First-principles data

Task: estimate the r2SCAN meta-GGA result for a neutral oxygen vacancy defect (Vac_{O}) in orthorhombic Er2AgO4 [Cmce, orthorhombic] (O-rich limit).
Answer: formation energy 1.71 eV

Task: estimate the DFT (PBEsol) result for a neutral nitrogen vacancy defect (Vac_{N}) in rhombohedral HfNbN2 [R-3m, rhombohedral] (N-rich limit).
Answer: formation energy 2.74 eV

Q: What does vdW-DF-cx give for tetragonal ZrSiSb [P4/nmm, tetragonal]?
A: The mass per unit volume is 6.67 g/cm³, the E_compound − E_competing phases is 6 meV atom⁻¹ and the density of states at the Fermi level is 0.35 per eV per atom.

Q: What does the study of a defect (r2SCAN, against HSE06's band edges) give for substitutional magnesium on the gallium site (Mg_{Ga}) in monoclinic CdZn2Ga4Ge3N10 [P21, monoclinic]?
A: The mid-gap defect formation energy in the most favourable chemical-potential limit is 1.40 eV.